Simulation summary

NaLiMgSiTe4 (Pc) by r2SCAN+rVV10 → bulk modulus B0 25 GPa
Sr₂Hf₂Ta₄N₉ (C2/m) by DFT (r2SCAN) → bulk modulus B0 196 GPa
Mg8TiHg5Zn2 (Pmm2) by DFT (r2SCAN) → bulk modulus B0 58 GPa
Sc₄Mg₂HfTaAs₈ (Cmmm) by DFT (r2SCAN) → bulk modulus B0 95 GPa